With r2SCAN, we obtain for BaLaPd2In4 in Amm2 a NN Pd–In separation of 2.78 angstrom, a NN Ba–Pd separation of 3.06 angstrom and a NN La–Pd separation of 3.06 angstrom.

With r2SCAN+rVV10, we obtain for orthorhombic CaCl2·2H2O in Pbcn a NN O–H separation of 0.97 angstrom, a NN H–Cl separation of 2.21 angstrom and a NN Ca–O separation of 2.30 angstrom.

With r2SCAN+rVV10, we obtain for monoclinic C8H12CdN6S4 in P2_1/c a NN N–H separation of 1.03 angstrom, a NN C–H separation of 1.09 angstrom, a NN C–N separation of 1.17 angstrom, a NN C–S separation of 1.63 angstrom and a NN Cd–N separation of 2.29 angstrom.

With r2SCAN, we obtain for ZnAu2F8 in P4/mcc a NN Au–F separation of 1.94 angstrom and a NN Zn–F separation of 2.16 angstrom.

With r2SCAN, we obtain for tetragonal LaIrPdGe2 in P4/nmm a NN Ir–Ge separation of 2.43 angstrom, a NN Pd–Ge separation of 2.56 angstrom and a NN La–Ge separation of 3.26 angstrom.

Calculations on trigonal RbTlCeCl6 in P-31c with r2SCAN+rVV10 yield a NN Ce–Cl separation of 2.63 angstrom, a NN Tl–Cl separation of 3.16 angstrom and a NN Rb–Cl separation of 3.28 angstrom.

With r2SCAN, we obtain for rhombohedral FePt4 in R-3m a NN Fe–Pt separation of 2.62 angstrom and a dNN(Pt–Pt) of 2.75 angstrom.

Calculations on hexagonal Lu8Te in P-62m with r2SCAN yield a NN Lu–Te separation of 3.09 angstrom and a dNN(Lu–Lu) of 3.26 angstrom.

With r2SCAN+rVV10, we obtain for orthorhombic Cs2Al2Si3S10 in Fdd2 a NN Si–S separation of 2.10 angstrom, a NN Al–S separation of 2.25 angstrom and a NN Cs–S separation of 3.50 angstrom.

With r2SCAN, we obtain for tetragonal NaYTe4O10 in P4_2/nbc a NN Te–O separation of 1.86 angstrom, a NN Na–O separation of 2.27 angstrom and a NN Y–O separation of 2.34 angstrom.

Calculations on triclinic C12H23Al2NO in P-1 with r2SCAN+rVV10 yield a NN N–H separation of 1.02 angstrom, a NN H–C separation of 1.08 angstrom, a dNN(C–C) of 1.38 angstrom, a NN C–O separation of 1.41 angstrom and a NN Al–C separation of 1.96 angstrom.

With r2SCAN, we obtain for hexagonal Zr6ZnGa2 in P-62m a NN Zr–Zn separation of 2.73 angstrom and a NN Zr–Ga separation of 2.83 angstrom.

Calculations on cubic TiCo4Ir in F-43m with r2SCAN yield a dNN(Co–Co) of 2.34 angstrom, a NN Co–Ir separation of 2.75 angstrom and a NN Ti–Co separation of 2.75 angstrom.

With r2SCAN, we obtain for tetragonal MgRhAu2 in I4/mmm a NN Mg–Au separation of 2.82 angstrom and a NN Rh–Au separation of 2.82 angstrom.

Calculations on monoclinic Cs3Tm2YS6 in C2/m with r2SCAN+rVV10 yield a NN Tm–S separation of 2.72 angstrom, a NN Y–S separation of 2.76 angstrom and a NN Cs–S separation of 3.43 angstrom.

Calculations on trigonal Cs2PuCl6 in P-3m1 with r2SCAN+rVV10 yield a NN Pu–Cl separation of 2.60 angstrom and a NN Cs–Cl separation of 3.63 angstrom.